Calculated properties

Calculations on Au5Sr7 (C2/m, #12) with DFT (r2SCAN) yield a volume of 35.0 Å³/atom. With r2SCAN+U, we obtain for TiNi4GeO8 (F-43m, #216) an energy of a vacancy of O in a face of 2.63 eV. Calculations on Ta16Sc15YO64 (C2, #5) with hybrid DFT (HSE06) yield a computed band gap with spin-orbit coupling of 5.83 eV. With RPBE, we obtain for the (010) surface of PtGe4 (Ccce) an adsorption energy of H by RPBE of 0.075 eV, an adsorption energy of CO by RPBE of -0.46 eV and an adsorption energy of H less that of CO by RPBE of 0.53 eV. With DFT (r2SCAN), we obtain for the (3-1-21) surface of Ru4AlGe3 (R3) a surface energy of 2.09 J/m2. Calculations on GaHgSbTe (Pmn2_1, #31) with r2SCAN+rVV10 yield a density of 6.89 g/cm³, an energy above competing phases of 13 meV/atom and a cohesive energy of 2.44 eV/atom. With r2SCAN with spin-orbit coupling, we obtain for MgHgSn2As4 (I-4) a spin splitting at the valence edge in r2SCAN of 0.000 meV, a linear coefficient of the valence edge's spin splitting in r2SCAN of 0.06 eV Å, a share of Rashba's pattern in the valence edge's spins in r2SCAN of 0.00 %, a share of the valence edge's spins on one axis in r2SCAN of 50 % and an overall share of the valence edge's spins on one axis in r2SCAN of 50 %. With r2SCAN+rVV10, we obtain for Sn4CoLi (I4/mcm, #140) (remark: the magnetic order is undecided) a net magnetic moment of 0.00 μB/atom. Calculations on SnAuHgCuTe4 (I-4, #82) with r2SCAN+rVV10 yield a computed band gap of 0.00 eV. With DFT (r2SCAN), we obtain for the (201) facet of ZrHf2N4 (C2/m, #12) a surface energy of 1.17 J/m2. With r2SCAN+U, we obtain for VSc2O5 (P1, #1) (remark: the magnetic order is undecided) a net magnetic moment of 0.12 μB/atom. With DFT (r2SCAN), we obtain for a neutral vacant O site in GaLaTeO6 (P-31c, #163) a change of the net moment by a vacancy of 0.00 μB. With DFT (r2SCAN), we obtain for the (0001) facet of ilmenite-type TiZnO3 an adsorption energy of H2O on a metal or metalloid ion of -0.82 eV, an adsorption energy of CO on a metal or metalloid ion of -0.44 eV and an adsorption energy of CO on a metal or metalloid ion less that of H2O of 0.39 eV. With DFT (r2SCAN), we obtain for Ca12Be17O29 (F-43m) a shear modulus of 66 GPa and a Young's modulus of 166 GPa. Calculations on V2Sb (I4/mmm) with DFT (PBEsol) yield a density of 7.37 g/cm³, an energy above competing phases of 99 meV/atom and a states at Fermi level of 0.55 per eV per atom. Calculations on AlCsSe2 (C2/c, #15) with hybrid DFT (HSE06) yield a computed least direct gap of 3.91 eV and a computed band gap with spin-orbit coupling of 3.88 eV. With DFT (r2SCAN), we obtain for the (11-1) facet of Rb2SiS3 (C2/m, #12) a surface energy of 0.17 J/m2. Calculations on a Sb-on-Si substitution in ordered Mg0.5Hg0.5SiAs2 (I-4, #82) with the study of a defect (r2SCAN, against HSE06's band edges) yield a defect's formation energy in mid-gap, under the growth that favours it of 0.76 eV and a defect's formation energy in mid-gap on its cheapest site, under the growth that favours it of 0.76 eV. Calculations on IrIn6O12 (R-3, #148) with r2SCAN+rVV10 yield a volume of 12.1 Å³/atom. With r2SCAN+U, we obtain for Gd2Ni2O5 (Ima2) a formation energy of -2.51 eV/atom. With DFT (r2SCAN), we obtain for Pt2MgGe (Cmcm, #63) a formation energy of -0.67 eV/atom. With r2SCAN+rVV10, we obtain for the (10-10) facet of Pb3CuZr5 (P6_3/mcm, #193) a surface energy of 1.50 J/m2. With hybrid DFT (HSE06), we obtain for LaBN2 (P-1, #2) a net magnetic moment of 0.00 μB/atom. With DFT (r2SCAN), we obtain for Tc3NaAs2 (C2/m, #12) a surface energy of the lowest termination of the easiest face of 0.31 J/m² and a work function of the lowest termination of the easiest face of 2.97 eV. Calculations on Cu on Si's site in 4H-SiC (P63mc) with the study of a defect (r2SCAN, against HSE06's band edges) yield a defect's formation energy in mid-gap, under the growth that favours it of 4.63 eV and a defect's formation energy in mid-gap on its cheapest site, under the growth that favours it of 4.63 eV. With DFT (r2SCAN), we obtain for CuYS2 (P3m1, #156) a density of 4.44 g/cm³, an energy above competing phases of 5 meV/atom and a cohesive energy of 5.08 eV/atom. With r2SCANh, we obtain for AgLa3GeS7 (P6_3, #173) a computed least direct gap of 3.02 eV, a density of 4.87 g/cm³ and an energy above competing phases of -37 meV/atom. As measured, it has a band gap of 2.5 eV (hexagonal) and a density of 4.966 g/cm³ (hexagonal, X-ray density). With DFT (r2SCAN), we obtain for a dilute P impurity in hexagonal WC a heat of solution of P on C's site of 0.64 eV, a heat of solution of P on C's site at saturation of 1.49 eV and a change of volume by one atom of P on C's site of 8.3 Å³. With DFT (r2SCAN), we obtain for the (010) facet of GaTa3C (Cmcm, #63) (remark: on (010), next to Ta) a barrier to splitting adsorbed H2O in r2SCAN of 0.19 eV and an energy of H2O's fragments side by side in r2SCAN of -2.27 eV. Calculations on CuGeO3 (P-1, #2) with r2SCAN+U+rVV10 yield a formation energy of -1.45 eV/atom. Calculations on Sr19In8N7 (Fm-3m) with RPBE (remark: −0.40 eV on another face) yield an adsorption energy of N by RPBE of 0.08 eV. With DD-r2SCANH with spin-orbit coupling, we obtain for stannite ZnCu2GeS4 (I-42m, #121) a computed band gap of 1.60 eV. Measurements on ZnCu2GeS4 (I-42m) find a band gap of 2.25 eV (stannite, 300 K, direct).